Calculated properties

Sc4AgNi2Zn [No. 166]
functional: SevenNet-0 (machine-learned potential)
lowest optical phonon at the zone centre (negative if imaginary): 41.01 cm⁻¹

Ti6CrMn5 [No. 65]
functional: MACE-MPA-0 (machine-learned potential)
lowest optical phonon at the zone centre (negative if imaginary): 137.4 cm⁻¹

Ca6SiGe5 [No. 5]
functional: SevenNet-l3i5 (machine-learned potential)
lowest optical phonon at the zone centre (negative if imaginary): 73.20 cm⁻¹

InGaB2N4 [No. 156]
functional: MACE-MPA-0 (machine-learned potential)
lowest optical phonon at the zone centre (negative if imaginary): 64.49 cm⁻¹

Pb3Sn2MgS6 [C2/m]
functional: PET-OMAD-S (machine-learned potential)
lowest optical phonon at the zone centre (negative if imaginary): 37.02 cm⁻¹

SrScAlSe4 [No. 125]
functional: MACE-MPA-0 (machine-learned potential)
lowest optical phonon at the zone centre (negative if imaginary): 43.86 cm⁻¹

La2Ni4GaAl3 [No. 115]
functional: PET-OMat-S (machine-learned potential)
lowest optical phonon at the zone centre (negative if imaginary): 15.39 cm⁻¹

Mg2LaZnP3 [No. 194]
functional: PET-OMAD-S+D3(BJ) (machine-learned potential)
lowest optical phonon at the zone centre (negative if imaginary): 31.24 cm⁻¹

Au2CuSn [No. 123]
functional: DFT-HSE06
lowest optical phonon at the zone centre (negative if imaginary): 34.99 cm⁻¹

BeFeSi [No. 107]
functional: SevenNet-l3i5+D3(BJ) (machine-learned potential)
lowest optical phonon at the zone centre (negative if imaginary): 271.5 cm⁻¹

KNCO [No. 160]
functional: vdW-DF2
lowest optical phonon at the zone centre (negative if imaginary): 130.8 cm⁻¹

Ti2W3Ni [No. 5]
functional: DFT-PBEsol
lowest optical phonon at the zone centre (negative if imaginary): 52.87 cm⁻¹

Mg2CdHgSe4 [No. 121]
functional: PET-OMAD-S (machine-learned potential)
lowest optical phonon at the zone centre (negative if imaginary): 28.92 cm⁻¹

MgCd3Zn2Te6 [No. 156]
functional: DFT-PBEsol
lowest optical phonon at the zone centre (negative if imaginary): 17.95 cm⁻¹

Ba2AuS2Br [No. 166]
functional: DFT-PBEsol
lowest optical phonon at the zone centre (negative if imaginary): 27.36 cm⁻¹

EuAgAl3 [I4mm]
functional: DFT-HSE06
lowest optical phonon at the zone centre (negative if imaginary): 88.13 cm⁻¹

Li2ZnTi3O8 [P213], -0.8% biaxial strain in the (001) plane
functional: DFT-r2SCAN
lowest optical phonon at the zone centre (negative if imaginary): 97.58 cm⁻¹
mean electronic relative permittivity: 4.599
long-wavelength refractive index (mean over directions): 2.145

ZrTiMoCo [P4mm]
functional: PET-OMat-S (machine-learned potential)
lowest optical phonon at the zone centre (negative if imaginary): 101.7 cm⁻¹

VNi2Si [No. 11]
functional: SevenNet-l3i5 (machine-learned potential)
lowest optical phonon at the zone centre (negative if imaginary): 69.92 cm⁻¹

Nb3Co3Pt2 [No. 25]
functional: MACE-MPA-0 (machine-learned potential)
lowest optical phonon at the zone centre (negative if imaginary): 54.93 cm⁻¹

Co4PdCu [No. 8]
functional: MACE-MPA-0 (machine-learned potential)
lowest optical phonon at the zone centre (negative if imaginary): 115.0 cm⁻¹

CaSr3Pd [No. 107]
functional: DFT-PBEsol
lowest optical phonon at the zone centre (negative if imaginary): 61.30 cm⁻¹

Ag2SnTiTe4 [No. 42]
functional: DFT-PBEsol
lowest optical phonon at the zone centre (negative if imaginary): 18.92 cm⁻¹

Cd2ZnS2Se [No. 156]
functional: Stillinger-Weber (force field)
lowest optical phonon at the zone centre (negative if imaginary): 72.71 cm⁻¹

PbAu2SiSe4 [No. 23]
functional: MACE-MPA-0 (machine-learned potential)
lowest optical phonon at the zone centre (negative if imaginary): -32.79 cm⁻¹

Lu6Te2S [C2/m]
functional: PET-MAD-S 1.6 (machine-learned potential)
lowest optical phonon at the zone centre (negative if imaginary): 39.85 cm⁻¹

MgAlInHfO6 [No. 146]
functional: MACE-MPA-0 (machine-learned potential)
lowest optical phonon at the zone centre (negative if imaginary): 151.6 cm⁻¹

C52H32N6 [No. 2], pressure: 1 GPa
functional: rVV10
lowest optical phonon at the zone centre (negative if imaginary): 41.39 cm⁻¹

Mn5Fe2Ni7 [No. 123]
functional: SevenNet-l3i5 (machine-learned potential)
lowest optical phonon at the zone centre (negative if imaginary): 60.96 cm⁻¹

Zr4CoRh5Sn4 [No. 6]
functional: PET-OMat-S (machine-learned potential)
lowest optical phonon at the zone centre (negative if imaginary): 86.49 cm⁻¹

K6AsBi [No. 187]
functional: SevenNet-l3i5 (machine-learned potential)
lowest optical phonon at the zone centre (negative if imaginary): 20.16 cm⁻¹

GeGaBiSe [No. 156]
functional: BEEF-vdW
lowest optical phonon at the zone centre (negative if imaginary): 41.48 cm⁻¹